rutile-type IrO2, neutral Va(Ir), simulation box of 24 atoms | PBE | mean outward NN displacement Δr around the defect 0.104 angstrom | maximum host-atom displacement 0.143 angstrom
Cd5HgTe6 [P3m1], neutral Te vacancy (site 5 of 6), 36-atom cell | PBE | mean outward NN displacement Δr around the defect -0.084 angstrom | maximum host-atom displacement 1.303 angstrom
GeSi3C3Sn [P3m1], neutral Va(Ge), simulation box of 32 atoms | PBEsol | mean outward NN displacement Δr around the defect -0.418 angstrom | maximum host-atom displacement 0.469 angstrom
TlBiSe2 [R-3m], neutral Va(Tl), +1.2% biaxial epitaxial strain on (0001) (ordered-phase indexing), 28-atom simulation cell | PBEsol | mean outward NN displacement Δr around the defect 0.016 angstrom | maximum host-atom displacement 0.059 angstrom
PdNiSi2 [Pmn21], neutral Si(Ni), simulation box of 32 atoms | PBE | mean outward NN displacement Δr around the defect 0.072 angstrom | maximum host-atom displacement 0.262 angstrom
ordered Ge0.5Si0.5O2 [Pmmm], neutral Ge(Si) (site 1 of 2), simulation box of 36 atoms | PBEsol | mean outward NN displacement Δr around the defect 0.068 angstrom | maximum host-atom displacement 0.081 angstrom
TaNbC [P3m1], neutral Ta(Nb), simulation box of 27 atoms | PBE | mean outward NN displacement Δr around the defect -0.007 angstrom | maximum host-atom displacement 0.007 angstrom
MgZnO2 [P3m1], neutral Zn vacancy (site 1 of 2), 32-atom cell | PBEsol | mean outward NN displacement Δr around the defect 0.201 angstrom | maximum host-atom displacement 0.375 angstrom
MgNiO2 [C2/m], neutral O vacancy (next to 2 Mg and 4 Ni), 24-atom cell | PBE (remark: doubtful) | mean outward NN displacement Δr around the defect -0.041 angstrom | maximum host-atom displacement 0.121 angstrom
NaGe3P3 [Pmc21], neutral Va(P) (site 3 of 3), simulation box of 28 atoms | PBE (remark: doubtful: the cell, or its vacuum, may be too small for this result) | mean outward NN displacement Δr around the defect 0.182 angstrom | maximum host-atom displacement 0.483 angstrom
TiSiO4 [P-6m2], neutral Si vacancy, 36-atom cell | PBE | mean outward NN displacement Δr around the defect -0.047 angstrom | maximum host-atom displacement 0.094 angstrom
ordered Zr0.25Ti0.75Si2 [Cm], neutral Va(Si) (site 1 of 6), simulation box of 24 atoms | PBEsol | mean outward NN displacement Δr around the defect -0.051 angstrom | maximum host-atom displacement 0.271 angstrom
InGaAsSb [P3m1], neutral Va(As) (next to 1 Ga and 3 In), simulation box of 32 atoms | PBE | mean outward NN displacement Δr around the defect -0.275 angstrom | maximum host-atom displacement 0.493 angstrom
ordered Si0.5Ge0.5 [P21], neutral Va(Ge) (site 1 of 8), simulation box of 32 atoms | r²SCAN | mean outward NN displacement Δr around the defect -0.229 angstrom | maximum host-atom displacement 0.290 angstrom
PtPdSe4 [P2/m], neutral Va(Pt), simulation box of 24 atoms | rVV10 (remark: doubtful: the cell, or its vacuum, may be too small for this result) | mean outward NN displacement Δr around the defect 0.087 angstrom | maximum host-atom displacement 0.390 angstrom
Ge2SiN4 [Cc], neutral Va(N) (site 2 of 4), simulation box of 28 atoms | r²SCAN | mean outward NN displacement Δr around the defect -0.071 angstrom | maximum host-atom displacement 0.247 angstrom